compound  symmetry  case  functional  remark  result
Ta(110) substrate with a pseudomorphic Zn coating  -  -  DFT (PBEsol)  the same calculation in r2SCAN+rVV10 missed its lab check on wetting  energy per atom to add monolayer 1 from the unstrained bulk metal (negative if it wets) -0.51 eV; energy per atom to add monolayer 2 from the unstrained bulk metal 0.03 eV; energy per atom to add monolayer 3 from the unstrained bulk metal 0.05 eV; change in surface energy from the first monolayer, against the bulk metal -1.07 J/m²; binding energy per atom of the first monolayer against free atoms (positive if bound) 2.09 eV; energy per atom to bury the first monolayer under the substrate's top layer 1.10 eV
MFM capacitor at 0 V (ferroelectric: tetragonal P4mm KNbO3 (001), both electrodes: Pt (001))  -  17 cation planes thick, ending in KO, fcc Pt strained to fit the film, abrupt single-domain model  RPBE on r²SCAN+rVV10 geometries  not checked against measurements; a band edge may be pinned at the Fermi level  out-of-plane electric field in the film (negative if it opposes the polarization) -2.5 MV/cm
gas-phase reaction SiCl3(OH) → SiCl2(OH) + Cl  -  -  CCSD(T)//PBE0-D3(BJ)  -  bond dissociation enthalpy at 298 K 464.6 kJ/mol
the reaction Rh(CH3)(CO)2* + H* → Rh(CO)2* + CH4* on Rh(111)  -  -  harmonic transition-state theory on r²SCAN+rVV10//rev-vdW-DF2  the same calculation in rev-vdW-DF2 missed its lab check on barriers; the slab's lower magnetic state isn't used  log10 of the forward rate constant in s⁻¹ (200 °C, per site at unit coverages) 1.5; log10 of the forward rate constant in s⁻¹ (300 °C, per site at unit coverages) 3.8; log10 of the forward rate constant in s⁻¹ (400 °C, per site at unit coverages) 5.4; log10 of the backward rate constant in s⁻¹ (300 °C, per site at unit coverages) 2.3
polar orthorhombic Hf0.5Zr0.5O2 (space group 29) with a cation-site Ge fraction of 6.25%  -  (001) thin film, -2% epitaxial strain, one Hf15Zr15Ge2O64 SQS supercell, lowest unconstrained path found for ferroelectric switching of 32 f.u.  r²SCAN+rVV10  -  volume per cation site (at the transition state) 32.60 Å³; calculated band gap (at the transition state) 4.46 eV
non-crystalline In–Ga–Zn oxide with [In]:[Ga]:[Zn] = 1:1:4  -  O atom (bonded to 1 In, 1 Ga and 2 Zn; 3.90 Å from the defect) at an O vacancy holding two H (charge 0; as two H on metals; the missing O was bonded to 2 Ga and 1 Zn; nearest metals Zn at 1.9 Å, Ga at 1.9 Å, Ga at 2.1 Å, Ga at 3.0 Å and Ga at 3.1 Å)  DFT (r2SCAN)  such values missed their lab check; a learned potential made the glass; includes a lasting rearrangement of the glass  quadrupole coupling C_Q of ¹⁷O -1.52 MHz; field-gradient asymmetry η 0.39
I-elimination step SiI3N(C(CH3)(NCH3))(CH3)(ad) → SiI2N(C(CH3)(NCH3))(CH3)(ad) + I(ad) on the Co/Si termination of CoSi(100)  -  -  rev-vdW-DF2  not checked against measurements; a lower, chelated state may have been missed  reaction energy (each species adsorbed separately) -1.83 eV
diamond cubic elemental silicon  -  interstitial molybdenum (Mo(i)), charge +1, spin 1/2, about C3v symmetry, nucleus: Mo with 10 Si at 2.43 to 2.80 Å, part of the defect and with the most spin  DD-PBE0 on HSE06 geometries  sensitive to the k-mesh  net spin on the atom (in its Voronoi cell) 0.305 electrons
wurtzite AlN alloyed with Mg and Mo at 12.5% and 4.17% of the cation sites, respectively  -  no applied stress, one quasirandom Al40Mg6Mo2N48 supercell, single-domain homogeneous reversal by way of the h-BN-type structure  DFT (LDA)  not checked against measurements  switching barrier 105.2 meV per formula unit; energy of the reversed state relative to the start, with the dopants left in place 3.2 meV per formula unit; spontaneous polarization (half the charge switched along c) 126.7 μC/cm²
C in place of one Si atom in the top plane of the Si-terminated tetragonal WSi2(112) surface  -  C relaxes off the site  rev-vdW-DF2  -  height of C above the clean surface's top atoms -1.26 Å; displacement of C from the lattice site 1.75 Å; distance from C to the nearest Si 1.89 Å; Bader charge of C -2.19 e; largest displacement of a host atom 0.36 Å
Zr_Ir defect 4.4 Å beneath the Al/Ir-terminated (110) surface of IrAl  -  -  RPBE on rescaled rev-vdW-DF2 geometries  the same calculation in rev-vdW-DF2 missed its lab check on pure metals  substitution energy (Zr taken from solid Zr, Ir returned to solid Ir) 2.10 eV
gas-phase dissociative electron attachment e⁻ + BCl3(NCMe) → BCl2(NCMe) + Cl⁻  -  NCMe: acetonitrile  r²SCAN-D4//ωB97X-D3(BJ)  not checked against measurements  thermochemical threshold energy at 0 K -0.15 eV
α-cristobalite SiO2(101) surface with 4.9 single silanol groups per nm²  -  O atom (in Cl3GaHHfO2; bonded to H and Ga; accepting an H bond from O) of the adsorbed product of the step Ga-O-H* + HfCl4 → Ga-O-HfCl3* + HCl (earlier: GaMe3 binds at O-H and loses Me as CH4, then H2O replaces the grafted group's Me with OH, releasing CH4 (twice)), coverage 0.61 × 10¹⁴ cm⁻²  r²SCAN+rVV10  the product may have lower forms  bond length O-H 0.96 Å; bond length O-Ga 1.79 Å; hydrogen-bond length from H to its acceptor (accepted from O) 1.83 Å; height above the adsorbate-free surface's top heavy atom 1.6 Å
gas-phase dissociative electron attachment e⁻ + TiCl4(PMe3) → TiCl4⁻ + PMe3  -  -  r²SCAN-D4//ωB97X-D3(BJ)  not checked against measurements  thermochemical threshold energy at 0 K -1.62 eV
3R-stacked bilayer MoS2 (AbA BcB)  -  atomic planes listed from the bottom, A/B/C for anions and a/b/c for cations  DFT (LDA)  not checked against measurements  interlayer spacing between the facing atomic planes 2.889 Å; electrostatic potential step (vacuum above minus below) -84.1 mV; interlayer shear mode of rigid layers 26.0 cm-1; interlayer breathing mode of rigid layers 37.8 cm-1; splitting of the top two valence bands at K 93 meV; mean electrostatic potential at the upper layer's atoms minus the lower's -81.6 mV
CCC on the mixed nickel/silicon-terminated NiSi (111) surface  -  -  RPBE//rev-vdW-DF2  the same calculation in rev-vdW-DF2 missed its lab check  formation energy (against CH4(g) and H2(g)) 6.34 eV
Sn-doped 3C-SiC (F-43m) with 3.7% of the Si sites substituted (1.8×10²¹ cm⁻³)  -  non-SOC calculation, ordered array of neutral impurities, host at its undoped r2SCAN lattice constants  HSE06 on r²SCAN geometries  this method missed its lab check  calculated change in the band gap on doping (between the host-like band edges) -0.046 eV
α-Bi2Pd  #12  r2SCAN-optimized geometry with lattice parameters b < c < a  r²SCAN + Boltzmann transport with a constant mean free path  not checked against measurements  transverse orbital magnetoresistance Δρ/ρ (averaged over three axes, with field times mean free path at 100 T nm) 3.4 %; transverse orbital magnetoresistance Δρ/ρ (averaged over three axes, with field times mean free path at 1000 T nm) 68 %; longitudinal orbital magnetoresistance Δρ/ρ (averaged over three axes, with field times mean free path at 100 T nm) 1.8 %; longitudinal orbital magnetoresistance Δρ/ρ (averaged over three axes, with field times mean free path at 1000 T nm) 33 %
aqueous conversion of [Al(C6H4O2)2(H2O)2]⁻ (octahedral, singlet, ligand bound by 4 phenolic O) to [Al(C6H4O2)2(H2O)]⁻ (trigonal bipyramidal, singlet, ligand bound by 4 phenolic O)  -  balanced by liquid water; ligand, in any protonation state: catecholate  LC-ωPBE-D3(BJ)/SMD//B3LYP-D4 with no outer waters  not checked against measurements  standard Gibbs energy change at 25 °C -4.5 kJ/mol
isolated slab with 6 metal-atom layers built from bulk P21/c ZrO2 in the (100) orientation  -  28 Å² surface cell, 2 O swapped for NH on each of the top and bottom faces  one-shot HSE06 on r²SCAN+rVV10 orbitals and geometries  not checked against measurements; sensitive to the arrangement of H; the k-mesh can miss a band edge  electron affinity (from the bulk band edge, mean of both faces) 1.58 eV
gaseous tBu-amd  -  name: the neutral radical of the N,N'-di-tert-butylacetamidinato ligand  ωB97M-V//ωB97X-D3(BJ)  not checked against measurements  vertical ionization energy 8.63 eV; adiabatic ionization energy (the cation is rearranged) 5.15 eV; vertical electron affinity 1.81 eV; anion vertical detachment energy 2.09 eV
gas-phase dissociative electron attachment e⁻ + WCpH → WH⁻ + Cp  -  -  CCSD(T)//ωB97X-D3(BJ)  not checked against measurements  thermochemical threshold energy at 0 K 3.14 eV
Ge–H bond rupture in aqueous medium with F⁻ as the etching species (SiGe represented by the cluster Ge(SiH3)F2–H)  -  3 added explicit waters, c(etchant) = 1 mol/L, along the associative path  DLPNO-CCSD(T)/CBS//B3LYP-D4 plus ωB97M-V/SMD solvation  this method missed its lab check; the change with temperature is unreliable; ωB97M-V's barriers for Ge and SiGe are far above those from measured etch rates  log10 of the Eyring rate per bond in s⁻¹ (80 °C, 1 mol/L of etchant) -14.3
NH2/NH-terminated amorphous Si3N4 (4.3 NH2/nm², 4.3 NH/nm²)  -  reaction Mo(C6H6)2 → Mo(C6H6)* + C6H6, in-plane cell area 1.16 nm²  optB88-vdW//r²SCAN+rVV10  not checked against measurements; its edge-sharing tetrahedra may be unusually reactive; one patch of a glass that a learned potential made; the slab has a lower form  desorption energy of the gaseous product 0.62 eV